When Ca3Ga6BiSb2 (C2/m) is calculated with PBEsol, the average DOS within approximately ±0.4 eV of the Fermi level is 0.415 states/eV per atom.

When Lu2Se3 (R-3c) is calculated with HSE06, the theoretical VBM–CBM gap is 2.89 eV.

We ran HSE06 on Li2TlPO4 (I-42m) (-0.5% uniaxial strain along [100]) and found that its theoretical minimum direct band gap is 4.552 eV, its E_strain is 0.023 meV/atom and its uniaxial tensile stress (negative in compression) is -0.121 GPa.

When In2S2Se (I41md) is calculated with PET-MAD-S 1.6 (machine-learned potential), the formation energy per atom is -0.72 eV/atom.